Relaxed structures from a DFT study of the reaction SiH4* → SiH3* + H* on Si-terminated C54-TiSi2(111) precovered with 10.3 CH3 per nm²

They can include metastable forms and reference structures, such as a clean host or a free molecule. Learned potentials proposed many of the starting structures, and made any amorphous part.

A slab (C14H42Si48Ti24), relaxed in rev-vdW-DF2 with the first 30 atoms held:
128
Lattice="11.8869 0 0 -3.2621 11.4608 0 0 0 27.5" pbc="T T F"
Si 0.07 2.651 6
Si 6.014 2.651 6
Si 2.945 6.471 6
Si 8.889 6.471 6
Si -0.123 10.292 6
Si 5.82 10.292 6
Si 3.042 1.896 6.934
Si 8.986 1.896 6.934
Si -0.026 5.716 6.934
Si 5.917 5.716 6.934
Si 2.849 9.536 6.934
Si 8.792 9.536 6.934
Ti 5.072 0.384 7.256
Ti 11.016 0.384 7.256
Ti 2.004 4.204 7.256
Ti 7.947 4.204 7.256
Ti -1.065 8.024 7.256
Ti 4.879 8.024 7.256
Ti -0.968 3.448 8.19
Ti 4.975 3.448 8.19
Ti 1.907 7.269 8.19
Ti 7.85 7.269 8.19
Ti -1.162 11.089 8.19
Ti 4.782 11.089 8.19
Si 1.062 1.936 8.512
Si 7.005 1.936 8.512
Si 3.937 5.757 8.512
Si 9.88 5.757 8.512
Si 0.868 9.577 8.512
Si 6.812 9.577 8.512
Si 4.014 1.215 9.418
Si 6.918 4.987 9.446
Si 3.802 8.813 9.422
Si -2.163 8.87 9.439
Si 9.923 1.221 9.463
Si 0.963 5.025 9.462
Si 2.92 3.421 9.701
Si 5.784 7.243 9.652
Si -0.153 7.262 9.731
Si 2.693 11.056 9.668
Si 8.649 11.142 9.686
Si 8.933 3.448 9.825
Si -0.232 10.318 10.538
Si 5.657 10.281 10.52
Si 6.042 2.743 10.566
Si -0.014 2.671 10.761
Si 2.866 6.517 10.785
Si 8.786 6.572 10.8
Ti 7.844 1.036 11.048
Ti 4.871 4.926 10.978
Ti 1.811 8.823 10.992
Ti 7.659 8.827 11.041
Ti 2.072 1.191 11.103
Ti -1.077 5.061 11.076
Ti 4.801 7.998 11.82
Ti 5.027 0.34 11.887
Ti 10.701 0.399 11.853
Ti 1.995 4.292 11.916
Ti -1.16 8.165 11.906
Si -2.357 10.483 12.01
Si 4.057 2.712 12.125
Ti 8.012 4.137 12.071
Si 6.738 6.391 12.203
Si 0.774 6.464 12.265
Si 3.686 10.213 12.391
Si 10.627 3.131 12.798
Si -0.291 10.799 13.045
H 1.703 1.598 13.06
Si 6.379 2.308 13.107
Si 6.152 9.901 13.065
C 2.412 2.467 13.232
Si 8.881 1.707 13.286
Si 9.893 5.938 13.302
H -2.418 8.708 13.387
H 3.325 7.845 13.491
H 1.781 3.32 13.61
H -0.122 8.63 13.574
C 0.546 7.728 13.706
H 4.763 6.794 13.85
C 9.392 7.726 13.922
H 1.498 8.22 13.944
C 6.974 5.545 13.963
H 7.538 4.565 14.054
H 8.313 7.712 14.116
C 2.878 10.636 14.11
H 2.032 11.368 14.089
H 2.933 2.178 14.156
C 3.777 7.136 14.22
H 5.965 5.271 14.29
Si 2.682 5.585 14.449
H 0.263 1.993 14.478
C -0.297 2.941 14.471
H 4.559 3.919 14.585
H 0.17 7.229 14.603
H 2.469 9.732 14.583
H 0.388 3.774 14.671
H 7.418 6.187 14.735
H 3.625 11.073 14.78
H -1.972 7.875 14.88
C 6.32 9.477 14.949
C 6.165 2.229 15.042
C -0.562 10.968 14.962
C 9.093 1.265 15.146
C 9.977 5.339 15.144
H 6.429 8.388 15.071
H 3.947 7.699 15.152
H -1.609 11.237 15.175
H 10.116 0.902 15.307
H 5.113 2.015 15.275
H 10.886 2.898 15.304
H 9.559 4.333 15.258
C 3.861 4.364 15.296
H 3.362 0.265 15.412
H 7.203 9.969 15.386
H 8.422 0.459 15.46
H 6.763 1.448 15.514
H 6.431 3.185 15.515
H -0.889 5.335 15.547
H 5.433 9.783 15.524
H -0.349 10.009 15.461
H 8.919 2.13 15.803
H 3.31 3.551 15.796
H 9.379 6.019 15.766
H 4.436 4.89 16.078
C 1.685 5.917 16.069
H 0.989 6.76 16.125
H 1.152 5.009 16.392
H 2.466 6.101 16.828
